Computed values

[LAK on r2SCAN geometries] amorphous InGaZnO4 of low density (5.53 g/cm³), Ga atom (with a share of the trapped electrons; neighbours O at 1.84, 1.92 and 1.92 Å; nearest metal Zn at 2.51 Å; 1.67 Å from the defect) at an O vacancy (charge 0; the missing O was bonded to 1 In, 2 Ga and 1 Zn; nearest metals Ga at 1.7 Å, Zn at 1.8 Å, In at 2.4 Å, Ga at 2.5 Å and Ga at 3.4 Å) (remark: such values missed their lab check; a learned potential made the glass): ⁷¹Ga quadrupole coupling constant (C_Q) = 25.9 MHz, quadrupolar asymmetry parameter η_Q = 0.54